| compound | space group | functional | remark | energy of mixing from Ti3MoSi4 and Ti3WSi4 in the Pmmm structure [meV/atom] |
|---|---|---|---|---|
| Ti6MoWSi8 | Cmmm, #65 | LDA | doubtful: it includes the strain energy of another functional's geometry | -0.378 |